alpha-Al2O3 (space group R-3c), C on O's site next to interstitial Cu, charge +1, spin 1, about C1 symmetry, nucleus: Al with 5 O at 1.83 to 2.03 Å and 1 C at 2.11 Å, 2.11 Å from the atom with the most spin by r²SCAN on HSE06 geometries -> quadrupole coupling eQVzz/h of ²⁷Al -4.21 MHz, net spin on the atom (in its Voronoi cell) 0.057 electrons
wurtzite aluminium nitride (space group No. 186), V_N-Li_Al associate, charge 0, spin 1/2, about Cs symmetry, nucleus: Al with 4 N at 1.88 to 1.91 Å, 3.0 Å from the atom with the most spin, mean of 2 alike by DD-PBE0 on HSE06 geometries -> quadrupole coupling eQVzz/h of ²⁷Al -2.51 MHz, net spin on the atom (in its Voronoi cell) 0.003 electrons